DFT results

Si2N2O (space group Cmc21), O on N's site next to a vacancy of Si, charge -3 by r2SCAN meta-GGA (remark: such values missed their lab check; the frozen core may make Si's shifts 10 to 20% too large) => initial-state Si 2p core-level shift ΔEB with respect to the perfect crystal for the atom at 0.8 Å from the defect centre -1.41 eV, initial-state Si 2p core-level shift ΔEB with respect to the perfect crystal for the atom at 2.5 Å from the defect centre -1.70 eV, initial-state Si 2p core-level shift ΔEB with respect to the perfect crystal for the atom at 2.9 Å from the defect centre -2.78 eV, initial-state Si 2p core-level shift ΔEB with respect to the perfect crystal for the atom at 3.4 Å from the defect centre -1.51 eV, initial-state Si 2p core-level shift ΔEB with respect to the perfect crystal for the atom at 3.6 Å from the defect centre -1.36 eV, initial-state Si 2p core-level shift ΔEB with respect to the perfect crystal for the atom at 3.7 Å from the defect centre -2.67 eV
α-quartz SiO₂ (space group No. 154), As_Si-C_Si, charge +1 by r2SCAN meta-GGA (remark: such values missed their lab check) => initial-state Si 2p core-level shift ΔEB with respect to the perfect crystal for the atom at 3.2 Å from the defect centre 1.41 eV, initial-state O 1s core-level shift ΔEB with respect to the perfect crystal for the atom at 3.3 Å from the defect centre 1.50 eV, initial-state Si 2p core-level shift ΔEB with respect to the perfect crystal for the atom at 3.5 Å from the defect centre 1.48 eV, initial-state Si 2p core-level shift ΔEB with respect to the perfect crystal for the atom at 3.6 Å from the defect centre 0.87 eV, initial-state Si 2p core-level shift ΔEB with respect to the perfect crystal for the atom at 3.9 Å from the defect centre 1.43 eV, initial-state Si 2p core-level shift ΔEB with respect to the perfect crystal for the atom at 4.0 Å from the defect centre 0.85 eV
4H-SiC (space group P63mc), Ta on Si's site, 4H polytype, charge +1, on the Si site with 4 C at 1.88 to 1.89 Å by r2SCAN meta-GGA (remark: such values missed their lab check; the frozen core may make Si's shifts 10 to 20% too large) => initial-state EB(defective) − EB(pristine) for Si 2p, averaged over 9 atoms 3.1 Å from the defect center 0.49 eV, initial-state EB(defective) − EB(pristine) for Si 2p, averaged over 3 atoms 3.2 Å from the defect center 0.50 eV
diamond cubic Si (space group No. 227), Pd_Si-Hᵢ, charge +1 by r2SCAN meta-GGA (remark: such values missed their lab check; one k-point can split like atoms by about 0.3 eV; the frozen core may make Si's shifts 10 to 20% too large) => initial-state Si 2p core-level shift ΔEB with respect to the perfect crystal for the atom at 1.9 Å from the defect centre 0.61 eV, initial-state EB(defective) − EB(pristine) for Si 2p, averaged over 2 atoms 2.5 Å from the defect center 0.67 eV, initial-state Si 2p ΔBE referenced to the defect-free host (1 atom, distance to defect center 3.2 Å, algebraic minimum over 2 nonequivalent sites at that distance) 0.13 eV, Si 2p BE shift vs. defect-free bulk in the initial-state approximation (single atom 3.2 Å from the defect centre, higher-valued of 2 environments at this distance) 0.22 eV, initial-state EB(defective) − EB(pristine) for Si 2p, averaged over 4 atoms 3.5 Å from the defect center 0.35 eV, initial-state EB(defective) − EB(pristine) for Si 2p, averaged over 2 atoms 3.8 Å from the defect center 0.24 eV
β-Si₃N₄ (space group No. 176), C_N-C_Si, charge -3, on the N site with 3 Si at 1.73 to 1.74 Å by r2SCAN meta-GGA (remark: such values missed their lab check; the frozen core may make Si's shifts 10 to 20% too large) => initial-state Si 2p ΔBE referenced to the defect-free host (1 atom, distance to defect center 2.4 Å, algebraic minimum over 2 nonequivalent sites at that distance) -2.04 eV, Si 2p BE shift vs. defect-free bulk in the initial-state approximation (single atom 2.4 Å from the defect centre, higher-valued of 2 environments at this distance) -1.97 eV, initial-state Si 2p core-level shift ΔEB with respect to the perfect crystal for the atom at 2.6 Å from the defect centre -1.56 eV, initial-state Si 2p core-level shift ΔEB with respect to the perfect crystal for the atom at 2.7 Å from the defect centre -1.12 eV, initial-state Si 2p core-level shift ΔEB with respect to the perfect crystal for the atom at 3.2 Å from the defect centre -2.26 eV, initial-state Si 2p core-level shift ΔEB with respect to the perfect crystal for the atom at 3.3 Å from the defect centre -1.09 eV
zinc-blende SiGe (space group No. 216), Sn_Ge-V_Si, an ordered alloy, charge -2 by r2SCAN meta-GGA (remark: such values missed their lab check; one k-point can split like atoms by about 0.3 eV; the frozen core may make Si's shifts 10 to 20% too large) => initial-state EB(defective) − EB(pristine) for Si 2p, averaged over 3 atoms 2.8 Å from the defect center -0.72 eV, initial-state EB(defective) − EB(pristine) for Si 2p, averaged over 3 atoms 4.1 Å from the defect center -0.64 eV, initial-state EB(defective) − EB(pristine) for Si 2p, averaged over 2 atoms 4.8 Å from the defect center -0.35 eV, initial-state Si 2p core-level shift ΔEB with respect to the perfect crystal for the atom at 4.9 Å from the defect centre -0.40 eV